At the r2SCAN-D4/SMD//B3LYP-D4 level, the SiF3-N(SiH3)2 + H3PO4 reaction in water (Si–N bond breaking, silicon nitride cluster model) (1 M etchant, 2 more waters treated explicitly, associative channel) (remark: this method missed its lab check; ωB97M-V's Si-N barriers are far below those from measured etch rates) shows a Gibbs free energy barrier at 25 °C (largest rise from the reactants or any preceding minimum) of 40.3 kJ/mol and a base-10 logarithm of the per-bond Eyring rate in s⁻¹ at 25 °C and an etchant concentration of 1 mol L⁻¹ of 5.7.
At the ωB97M-V/C-PCM//B3LYP-D4 level, Al–As bond cleavage in AlCl2(H2O)-AsH2 (a cluster model of AlAs) by HF in aqueous solution (reactants plus 3 explicit H2O, etchant conc. 1 M, direct non-adduct route) (remark: this method missed its lab check; the metal has fewer neighbors than in many solids, so may react far more easily than its film; the metal may hold too few waters; ωB97M-V's barriers on metals are below measured ones) shows a Gibbs free energy barrier at 25 °C (largest rise from the reactants or any preceding minimum) of 75.9 kJ/mol and a base-10 logarithm of the per-bond Eyring rate in s⁻¹ at 25 °C and an etchant concentration of 1 mol L⁻¹ of -0.5.
According to PBE0-D3(BJ)/SMD//B3LYP-D4, the aqueous cleavage of the Si-Si bond of SiH(OSiH3)2-SiH3 (a cluster model of silicon's native oxide) by water (helped by H3PO4) (1 M etchant, 3 more waters treated explicitly, associative channel) (remark: this method missed its lab check) has a Gibbs free energy barrier at 25 °C (largest rise from the reactants or any preceding minimum) of 107.2 kJ/mol and a base-10 logarithm of the per-bond Eyring rate in s⁻¹ at 25 °C and an etchant concentration of 1 mol L⁻¹ of -6.0.
At the r2SCAN-D4/SMD//B3LYP-D4 level, aqueous Si-N acid hydrolysis of SiF3-NHSiH3 (SiN cluster model) with H3O⁺ (1 M etchant, 6 more waters treated explicitly, associative channel) (remark: this method missed its lab check; ωB97M-V's Si-N barriers are far below those from measured etch rates) shows a Gibbs free energy barrier at 25 °C (largest rise from the reactants or any preceding minimum) of 33.0 kJ/mol and a base-10 logarithm of the per-bond Eyring rate in s⁻¹ at 25 °C and an etchant concentration of 1 mol L⁻¹ of 7.0.
According to r2SCAN-D4/SMD//B3LYP-D4, Si nitride Si-N bond cleavage by H2PO4⁻ (Si(NH2)2(OH)-NH2 cluster, aqueous phase) (1 M etchant, 3 more waters treated explicitly, associative channel) (remark: this method missed its lab check; ωB97M-V's Si-N barriers are far below those from measured etch rates) has a Gibbs free energy barrier at 25 °C (largest rise from the reactants or any preceding minimum) of 21.5 kJ/mol and a base-10 logarithm of the per-bond Eyring rate in s⁻¹ at 25 °C and an etchant concentration of 1 mol L⁻¹ of 9.0.
At the LC-ωPBE-D3(BJ)/SMD//B3LYP-D4 level, the aqueous oxidation of the Si-Si bond of SiH2-SiH2 in the ring SiH2(SiH2)5 (a cluster model of amorphous silicon) by H2O2 (explicit solvation by 3 extra H2O, etchant conc. 1 M, nonconcerted oxidation, alternate mechanism to the lowest found) (remark: this method missed its lab check) shows a Gibbs free energy barrier at 25 °C (largest rise from the reactants or any preceding minimum) of 152.8 kJ/mol.
According to ωB97M-V/SMD//B3LYP-D4, the Si–O bond-breaking step in the wet etching of SiO2 (modeled by the Si(OSiH3)(OH)2-OH cluster) by aqueous HF with HCl (3 additional explicit solvent waters, etchant standard state 1 mol/L, etchant pieces together from the start, second alternative route, associative) (remark: this method missed its lab check) has a Gibbs free energy barrier at 25 °C (largest rise from the reactants or any preceding minimum) of 58.3 kJ/mol.
At the ωB97M-V/SMD//B3LYP-D4 level, Si–N bond cleavage in the silicon nitride cluster model Si(NH2)2(OH)-NHSiH3 by HF with acetic acid in aqueous solution (reactants plus 3 explicit H2O, preformed etchant complex conc. 1 M, associative mechanism, alt. to lowest path found) (remark: this method missed its lab check; ωB97M-V's Si-N barriers are far below those from measured etch rates) shows a Gibbs free energy barrier at 25 °C (largest rise from the reactants or any preceding minimum) of 54.0 kJ/mol.
According to r2SCAN-D4/SMD//B3LYP-D4, the reaction in which HOCl oxidizes the Si-Si bond of the silicon model cluster Si(SiH3)(OH)2-SiH3 in water (explicit solvation by 3 extra H2O, etchant conc. 1 M, nonconcerted oxidation, alternate mechanism to the lowest found) (remark: this method missed its lab check; only the oxidant's O transfer was searched, and its Cl transfer may be much faster) has a Gibbs free energy barrier at 25 °C (largest rise from the reactants or any preceding minimum) of 54.2 kJ/mol.
According to ωB97M-V/C-PCM//B3LYP-D4, the aqueous cleavage of the Si-O bond of Si(OH)3-OB(OH)2 (a cluster model of borosilicate glass) by H3PO4 with H3O⁺ (3 further explicit waters, etchant at 1 mol/L, its parts already together, associative path) (remark: this method missed its lab check) has a Gibbs free energy barrier at 25 °C (largest rise from the reactants or any preceding minimum) of 79.1 kJ/mol and a lg(k/s⁻¹) per bond from Eyring theory at 25 °C and c(preassociated etchant) = 1 mol/L of -1.1.
According to DLPNO-CCSD(T)/CBS//B3LYP-D4 plus ωB97M-V/SMD solvation, Si–N bond scission by aqueous HF/HCl in the SiN_x model cluster Si(NH2)2(OH)-NH2 (associative mechanism, 3 additional explicit waters, preformed etchant complex at 1 mol/L) (remark: this method missed its lab check; ωB97M-V's Si-N barriers are far below those from measured etch rates) has a Gibbs free energy barrier at 25 °C (largest rise from the reactants or any preceding minimum) of 39.0 kJ/mol and a lg(k/s⁻¹) per bond from Eyring theory at 25 °C and c(preassociated etchant) = 1 mol/L of 6.0.
According to PBE0-D3(BJ)/SMD//B3LYP-D4, HF2⁻ attack on cluster-modeled low-k organosilicate (Si(CH3)F2-OSiH3) in water with Si-O bond rupture (3 additional explicit H₂O, etchant at 1 mol L⁻¹, alternative pathway (associative) rather than the lowest found) (remark: this method missed its lab check; the vibrations don't confirm a saddle) has a Gibbs free energy barrier at 25 °C (largest rise from the reactants or any preceding minimum) of 58.4 kJ/mol.
According to ωB97M-V/SMD//B3LYP-D4, Al–O bond cleavage by HCl in the aluminum silicate cluster model Al(OH)2(H2O)-OSi(OH)3 in aqueous solution (explicit solvation by 3 extra waters, 1 molar etchant in preassociated form, bond from metal to entering group formed first) (remark: this method missed its lab check; the metal has fewer neighbors than in many solids, so may react far more easily than its film; the metal may hold too few waters; ωB97M-V's barriers on metals are below measured ones; forms with a further bridge, which can be much lower, were left out) has a Gibbs free energy barrier at 25 °C (largest rise from the reactants or any preceding minimum) of 60.3 kJ/mol and a lg(k/s⁻¹) per bond from Eyring theory at 25 °C and c(preassociated etchant) = 1 mol/L of 2.2.
At the ωB97M-V/C-PCM//B3LYP-D4 level, the aqueous cleavage of the Si-H bond of SiH(CH3)2-H (a cluster model of hydrogen-rich SiC or SiCO) by F⁻ (1 M etchant, 3 more waters treated explicitly, associative channel) (remark: this method missed its lab check) shows a Gibbs free energy barrier at 25 °C (largest rise from the reactants or any preceding minimum) of 97.2 kJ/mol and a base-10 logarithm of the per-bond Eyring rate in s⁻¹ at 25 °C and an etchant concentration of 1 mol L⁻¹ of -4.2.
According to ωB97M-V/C-PCM//B3LYP-D4, aqueous Zr-O scission with F⁻ as the etching species (Zr(OH)3-OZr(OH)3 cluster for ZrO2) (extra explicit waters: 4, etchant: 1 M, path: new group binds to the metal first) (remark: this method missed its lab check; the metal has fewer neighbors than in many solids, so may react far more easily than its film; the metal may hold too few waters; ωB97M-V's barriers on metals are below measured ones; forms with a further bridge, which can be much lower, were left out) has a Gibbs free energy barrier at 25 °C (largest rise from the reactants or any preceding minimum) of 54.1 kJ/mol and a base-10 logarithm of the per-bond Eyring rate in s⁻¹ at 25 °C and an etchant concentration of 1 mol L⁻¹ of 3.3.
At the r2SCAN-D4/SMD//B3LYP-D4 level, the aqueous cleavage of the Sn-O bond of Sn(CH3)(OH)2-OSn(OH)2CH3 (a cluster model of a tin-oxo resist) by H2PO4⁻ (extra explicit waters: 3, etchant: 1 M, path: new group binds to the metal first) (remark: this method missed its lab check; rough, as its top isn't a saddle; the metal has fewer neighbors than in many solids, so may react far more easily than its film; the metal may hold too few waters; ωB97M-V's barriers on metals are below measured ones; forms with a further bridge, which can be much lower, were left out) shows a Gibbs free energy barrier at 25 °C (largest rise from the reactants or any preceding minimum) of 25.5 kJ/mol and a base-10 logarithm of the per-bond Eyring rate in s⁻¹ at 25 °C and an etchant concentration of 1 mol L⁻¹ of 8.3.
According to PBE0-D3(BJ)/SMD//B3LYP-D4, the aqueous cleavage of the Si-Ge bond of SiH2(GeH3)-GeH3 (a cluster model of SiGe) by F⁻ (2 further explicit waters, etchant at 1 mol/L, associative path) (remark: this method missed its lab check; ωB97M-V's barriers for Ge and SiGe are far above those from measured etch rates) has a Gibbs free energy barrier at 25 °C (largest rise from the reactants or any preceding minimum) of 73.1 kJ/mol and a base-10 logarithm of the per-bond Eyring rate in s⁻¹ at 25 °C and an etchant concentration of 1 mol L⁻¹ of 0.0.
At the LC-ωPBE-D3(BJ)/SMD//B3LYP-D4 level, the oxidation of the Ga–P bond in the GaP cluster model Ga(OH)2(H2O)-PH2 by Br2 in aqueous solution (3 additional explicit water molecules, 1 M etchant, stepwise oxidation) (remark: this method missed its lab check; rough, as its top isn't a saddle; the metal has fewer neighbors than in many solids, so may react far more easily than its film; the metal may hold too few waters; ωB97M-V's barriers on metals are below measured ones) shows a Gibbs free energy barrier at 25 °C (largest rise from the reactants or any preceding minimum) of 9.6 kJ/mol and a base-10 logarithm of the per-bond Eyring rate in s⁻¹ at 25 °C and an etchant concentration of 1 mol L⁻¹ of 11.1.
According to r2SCAN-D4/SMD//B3LYP-D4, Si-H bond cleavage in SiH(GeH3)(OH)-H (SiGe cluster model) by aqueous HF2⁻ (1 M etchant, 3 more waters treated explicitly, associative channel) (remark: this method missed its lab check) has a Gibbs free energy barrier at 25 °C (largest rise from the reactants or any preceding minimum) of 54.1 kJ/mol and a base-10 logarithm of the per-bond Eyring rate in s⁻¹ at 25 °C and an etchant concentration of 1 mol L⁻¹ of 3.3.
According to ωB97M-V/SMD//B3LYP-D4, Si-Si back-bond oxidation of edge SiF2-Si on an H-saturated Si10 cluster mimicking a (100) silicon face, by H2O2 and HF in water (nonconcerted oxidation, 3 additional explicit H₂O, 1 M preformed etchant complex) (remark: this method missed its lab check) has a Gibbs free energy barrier at 25 °C (largest rise from the reactants or any preceding minimum) of 58.6 kJ/mol and a lg(k/s⁻¹) per bond from Eyring theory at 25 °C and c(preassociated etchant) = 1 mol/L of 2.5.
At the r2SCAN-D4/SMD//B3LYP-D4 level, the aqueous oxidation of the Ge-Ge bond of Ge(OGeH3)(GeH3)2-GeH3 (a cluster model of germanium under its native oxide) by H2O2 (3 further explicit waters, etchant at 1 mol/L, an alternative to the lowest path found, multistep oxidation) (remark: this method missed its lab check; ωB97M-V's barriers for Ge and SiGe are far above those from measured etch rates) shows a Gibbs free energy barrier at 25 °C (largest rise from the reactants or any preceding minimum) of 114.8 kJ/mol.
According to ωB97M-V/SMD//B3LYP-D4, aqueous-phase Ge–O bond scission in the cluster model Ge(GeH3)2(OH)–OGeH3 of native GeOx, etchant H3PO4 (1 M etchant, 3 more waters treated explicitly, associative channel) (remark: this method missed its lab check) has a Gibbs free energy barrier at 25 °C (largest rise from the reactants or any preceding minimum) of 39.4 kJ/mol, a base-10 logarithm of the per-bond Eyring rate in s⁻¹ at 25 °C and an etchant concentration of 1 mol L⁻¹ of 5.9 and a log k2 (Eyring, per bond, k2 in M⁻¹ s⁻¹, 25 °C, infinite dilution) of 5.9.
At the r2SCAN-D4/SMD//B3LYP-D4 level, aqueous HF-assisted peracetic acid oxidation of the Ge-H bond of GeH(SiH3)2-H, a cluster model for SiGe (3 more explicit waters, c(etchant) = 1 mol/L, etchant preassembled, oxidation in one step) (remark: this method missed its lab check; B3LYP-D4 and ωB97M-V disagree, so the saddle may be misplaced; ωB97M-V's barriers for Ge and SiGe are far above those from measured etch rates) shows a Gibbs free energy barrier at 25 °C (largest rise from the reactants or any preceding minimum) of 66.2 kJ/mol and a lg(k/s⁻¹) per bond from Eyring theory at 25 °C and c(preassociated etchant) = 1 mol/L of 1.2.
According to ωB97M-V/SMD//B3LYP-D4, the aqueous cleavage of the Si-N bond of Si(NH2)2(OH)-NHSiH3 (a cluster model of silicon nitride) by H3PO4 (4 further explicit waters, etchant at 1 mol/L, associative path) (remark: this method missed its lab check; probably overstates the barrier, as another protonated group would leave first; ωB97M-V's Si-N barriers are far below those from measured etch rates) has a Gibbs free energy barrier at 25 °C (largest rise from the reactants or any preceding minimum) of 36.2 kJ/mol and a base-10 logarithm of the per-bond Eyring rate in s⁻¹ at 25 °C and an etchant concentration of 1 mol L⁻¹ of 6.4.
According to r2SCAN-D4/SMD//B3LYP-D4, Al-N bond breaking by HF(aq) plus H3O⁺(aq) in AlN modeled as an Al(OH)F(H2O)-NHAl(OH)2(H2O) cluster (explicit solvation by 3 extra waters, 1 molar etchant in preassociated form, bond from metal to entering group formed first) (remark: this method missed its lab check; the metal has fewer neighbors than in many solids, so may react far more easily than its film; the metal may hold too few waters; ωB97M-V's barriers on metals are below measured ones; forms with a further bridge, which can be much lower, were left out) has a Gibbs free energy barrier at 25 °C (largest rise from the reactants or any preceding minimum) of 53.4 kJ/mol and a lg(k/s⁻¹) per bond from Eyring theory at 25 °C and c(preassociated etchant) = 1 mol/L of 3.4.
According to PBE0-D3(BJ)/SMD//B3LYP-D4, Si–O bond cleavage in SiH2(GeH3)-OH (a cluster model of SiGe) by HF in aqueous solution (1 M etchant, 3 more waters treated explicitly, associative channel) (remark: this method missed its lab check) has a Gibbs free energy barrier at 25 °C (largest rise from the reactants or any preceding minimum) of 55.4 kJ/mol and a base-10 logarithm of the per-bond Eyring rate in s⁻¹ at 25 °C and an etchant concentration of 1 mol L⁻¹ of 3.1.
According to ωB97M-V/C-PCM//B3LYP-D4, the aqueous cleavage of the Si-O bond of Si(OH)2F-OSiH3 (a cluster model of SiO2) by F⁻ (no further explicit waters, etchant at 1 mol/L, associative path) (remark: this method missed its lab check; with so few waters the barrier may be far off) has a Gibbs free energy barrier at 25 °C (largest rise from the reactants or any preceding minimum) of 67.7 kJ/mol and a base-10 logarithm of the per-bond Eyring rate in s⁻¹ at 25 °C and an etchant concentration of 1 mol L⁻¹ of 0.9.
According to ωB97M-V/SMD//B3LYP-D4, the SiF3-Si(SiH3)(GeH3)2/H2O etch reaction (SiGe cluster model, Si-Si bond breaking, aqueous) (in neat water with 3 additional explicit waters, associative route) (remark: this method missed its lab check) has a Gibbs free energy barrier at 25 °C (largest rise from the reactants or any preceding minimum) of 73.1 kJ/mol and a common logarithm of the transition-state theory (TST) rate per bond per second in pure water at 25 °C of 0.0.
At the ωB97M-V/C-PCM//B3LYP-D4 level, Si-O bond breaking by H3PO4(aq) plus H3O⁺(aq) in SiO2 modeled as a Si(OSiH3)F2-OSiH3 cluster (associative mechanism, 3 additional explicit waters, preformed etchant complex at 1 mol/L) (remark: this method missed its lab check) shows a Gibbs free energy barrier at 25 °C (largest rise from the reactants or any preceding minimum) of 93.0 kJ/mol and a lg(k/s⁻¹) per bond from Eyring theory at 25 °C and c(preassociated etchant) = 1 mol/L of -3.5.
At the PBE0-D3(BJ)/SMD//B3LYP-D4 level, the aqueous reaction of water with the GeO2 model cluster Ge(OGeH3)2(OH)-OGeH3 that breaks the Ge–O bond (in neat water with 3 additional explicit waters, associative route) (remark: this method missed its lab check) shows a Gibbs free energy barrier at 25 °C (largest rise from the reactants or any preceding minimum) of 64.2 kJ/mol and a common logarithm of the transition-state theory (TST) rate per bond per second in pure water at 25 °C of 1.5.
At the PBE0-D3(BJ)/SMD//B3LYP-D4 level, the aqueous cleavage of the Si-Si bond of Si(OH)3-SiF3 (a cluster model of silicon) by HF2⁻ (3 further explicit waters, etchant at 1 mol/L, associative path) (remark: this method missed its lab check) shows a Gibbs free energy barrier at 25 °C (largest rise from the reactants or any preceding minimum) of 31.9 kJ/mol and a base-10 logarithm of the per-bond Eyring rate in s⁻¹ at 25 °C and an etchant concentration of 1 mol L⁻¹ of 7.2.
According to r2SCAN-D4/SMD//B3LYP-D4, the aqueous cleavage of the Si-Si bond of SiH(NH2)2-SiH3 (a cluster model of silicon-rich nitride) by HF (3 further explicit waters, etchant at 1 mol/L, associative path) (remark: this method missed its lab check; probably overstates the barrier, as another protonated group would leave first) has a Gibbs free energy barrier at 25 °C (largest rise from the reactants or any preceding minimum) of 51.3 kJ/mol and a base-10 logarithm of the per-bond Eyring rate in s⁻¹ at 25 °C and an etchant concentration of 1 mol L⁻¹ of 3.8.